Q: What does HSE06 on r2SCAN geometries give for an O atom (bonded to 1 In and 2 Ga at 1.83 to 2.08 Å) in low-density a-InGaZnO$_{4}$ model with ρ = 5.53 g·cm⁻³ (defect-free, melt-quenched sample 4) (remark: such values missed their lab check; a learned potential made the glass)?
A: The electric quadrupole coupling constant C_Q of the O-17 nucleus is 5.88 MHz.